First-principles data

According to PBEsol, monoclinic La₂YIn₃S₆ [No. 12] has a transverse speed of sound in a polycrystal of 2.169 km/s and an elastic Debye temperature of 241.4 K.
According to LDA, orthorhombic Hf₂AlO₅ [No. 63] (with the lattice vectors of Ti₂AlO₅) has a density of states within about 0.4 eV of the Fermi level of 0.143 states/eV per atom.
According to HSE06, WRu2Ni3Al4 [P4mm] has a density of states within about 0.2 eV of the Fermi level of 0.365 states/eV per atom.
At the PBEsol level, rhombohedral Cr₃Mo₃Si₂ [No. 148] (-1% strain applied along the [1-100] axis) shows a volume of 13 Å³ per atom.
At the PBEsol level, hexagonal Pt₂In [No. 194] ((0001) in-plane biaxial strain of +2%, no out-of-plane cell relaxation) shows a density of states within about 0.2 eV of the Fermi level of 0.365 states/eV per atom, an energy relative to the unstrained cell of 19.56 meV/atom and a mean in-plane stress, positive in tension of 8.855 GPa.
At the r2SCAN level, trigonal CdZnO₂ [No. 156] shows a theoretical smallest direct gap of 0.280 eV.
According to r2SCAN, monoclinic HfCr₂TiN₂ [No. 6] (+2.25% [100]/[010] shear strain) has a density of states within about 0.2 eV of the Fermi level of 0.322 states/eV per atom, a spin polarisation near the Fermi level of -28.95 % and a largest spin moment on one atom of 1.601 μB.
According to AM05+SOC, trigonal PdRu₆Sn₄ [No. 156] (at 9 gigapascals) has a density of states within about 0.4 eV of the Fermi level of 0.947 states/eV per atom and a largest spin moment on one atom of 0.009 μB.